{"compound": "Be/Si co-doped zinc-blende AlN (12.5% Be and 12.5% Si, as fractions of cation sites)", "system": "stress-free, one quasi-random Al36Be6Si6N48 cell", "method": "HSE06 on r2SCAN+rVV10 geometries", "remark": "not checked against measurements", "energy difference from the wurtzite phase, E − E_wurtzite [meV per formula unit]": 9.2}
{"compound": "zb-GaN:Y with Y on 41.7% of cation sites", "system": "stress-free, one quasi-random Ga28Y20N48 cell", "method": "r2SCAN+rVV10", "remark": "not checked against measurements", "energy difference from the wurtzite phase, E − E_wurtzite [meV per formula unit]": 82.3}
{"compound": "layered hexagonal phase of GaN containing calcium at 8.33% and zirconium at 8.33% of the cation sites, constrained to stay flat", "system": "stress-free, one quasi-random Ga40Ca4Zr4N48 cell", "method": "HSE06 on r2SCAN+rVV10 geometries", "remark": "not checked against measurements", "energy difference from the wurtzite phase, E − E_wurtzite [meV per formula unit]": 345.4}
{"compound": "rock salt AlN with Lu on 8.33% of the cation sites", "system": "stress-free, one quasi-random Al44Lu4N48 cell", "method": "r2SCAN meta-GGA", "remark": "the same calculation in r2SCAN+rVV10 missed its lab check", "energy difference from the wurtzite phase, E − E_wurtzite [meV per formula unit]": 350.6}
{"compound": "halite-type GaN with scandium replacing 41.7% of the host cations", "system": "stress-free, one quasi-random Ga28Sc20N48 cell", "method": "r2SCAN meta-GGA", "remark": "the same calculation in r2SCAN+rVV10 missed its lab check", "energy difference from the wurtzite phase, E − E_wurtzite [meV per formula unit]": 265.3}
{"compound": "zinc blende GaN with Mg on 25% of the cation sites and Ta on 12.5% of the cation sites", "system": "stress-free, one quasi-random Ga30Mg12Ta6N48 cell", "method": "HSE06 on r2SCAN+rVV10 geometries", "remark": "not checked against measurements", "energy difference from the wurtzite phase, E − E_wurtzite [meV per formula unit]": 68.1}
{"compound": "Mg/Si co-doped zinc-blende GaN (16.7% Mg and 16.7% Si, as fractions of cation sites)", "system": "stress-free, one quasi-random Ga32Mg8Si8N48 cell", "method": "DFT-LDA", "remark": "not checked against measurements", "energy difference from the wurtzite phase, E − E_wurtzite [meV per formula unit]": -4.5}
{"compound": "layered hexagonal phase of AlN containing strontium at 4.17% and tin at 4.17% of the cation sites, constrained to stay flat", "system": "stress-free, one quasi-random Al44Sr2Sn2N48 cell", "method": "r2SCAN meta-GGA", "remark": "not checked against measurements", "energy difference from the wurtzite phase, E − E_wurtzite [meV per formula unit]": 277.7}